When Au2SnSSe2 (space group Cmc21) is calculated with r²SCAN+D3(BJ)-ATM (remark: doubtful: it includes the strain energy of another functional's geometry), the heat of formation is -0.2 eV/atom.
When InGeTe3 (space group R-3) is calculated with LDA, the heat of formation is -0.2 eV/atom.
We ran PET-OMAD-S (machine-learned potential) on cubic GaAs and found that its heat of formation is -0.3 eV/atom. Experimentally, it has a formation enthalpy of -71 kJ/mol (298 K).
We ran r²SCAN on ordered AlP0.875As0.125 (space group F-43m) and found that its heat of formation is -0.7 eV/atom.
We ran N12 on CuInSTe (space group I212121) and found that its heat of formation is -0.3 eV/atom.
When Ca2HgZnTe4 (space group R3m) is calculated with vdW-DF2, the heat of formation is -0.9 eV/atom.
When TiTaIn2 (space group P4/mmm) is calculated with SCAN+rVV10 (remark: doubtful: it includes the strain energy of another functional's geometry), the heat of formation is -0.1 eV/atom.
We ran LDA on Ti3Mo4 (space group R-3m) (remark: doubtful: it includes the strain energy of another functional's geometry) and found that its heat of formation is -0.1 eV/atom.
When KNa2Hg3SbP (space group R3m) is calculated with r²SCAN+D4 (remark: doubtful: it includes the strain energy of another functional's geometry), the heat of formation is -0.1 eV/atom.
We ran r²SCAN on K2PdCl3Br (space group Amm2) and found that its heat of formation is -1.6 eV/atom.
When HfZnIn (space group P63/mmc) is calculated with r²SCAN+SOC, the heat of formation is -0.2 eV/atom.
We ran HSE06 on Sc3C2 (space group R-3c) (remark: doubtful: it includes the strain energy of another functional's geometry) and found that its heat of formation is -0.5 eV/atom.